Computed values

Crystal	System	Theory	N–N–N angle [deg]
hexagonal BN	complex of a N antisite on the B site and an O-on-N substitution (N_B–O_N), at the measured lattice, charge 0, Cs symmetry, atom: the defect's N, with 2 N as neighbours	r²SCAN	115